Simulation summary

crystal & space group & theory & electronic DOS at the Fermi energy [per eV per atom] \\
\hline
GaInPt & Pnma, no. 62 & r²SCAN & 0.38 \\
GaBi2O5 & C2/c, no. 15 & r²SCAN & 0.083 \\
Sn4Mg & I4/mmm, no. 139 & r²SCAN & 0.22 \\
MgBaGe2 & Pnma, no. 62 & r²SCAN & 0.17 \\
MnCu3Au3 & P63/m & r²SCAN & 0.31 \\
Ni5PdP2 & Immm & r²SCAN & 0.54 \\
ZrY2Te4 & C2/m, no. 12 & r²SCAN+rVV10 & 0.18 \\
InCa2Si & Amm2, no. 38 & r²SCAN & 0.24 \\
Ir2Zr3Y & Pmc21, no. 26 & r²SCAN & 0.85 \\
SrCaPdAl & R3m & r²SCAN+rVV10 & 0.72 \\
PuCe2Rb2S6 & C2/m, no. 12 & r²SCAN+rVV10 & 1.18 \\
Hg2CdTe2Se & Cmc21 & r²SCAN+rVV10 & 0.001 \\
Rh2Y2Si3 & Cmcm, no. 63 & r²SCAN & 0.49 \\
Zn6Cu2Mg & Immm, no. 71 & r²SCAN & 0.25 \\
GaCuHf & P63/mmc, no. 194 & r²SCAN & 0.62 \\
BaCuAg & I-4m2 & r²SCAN & 0.48 \\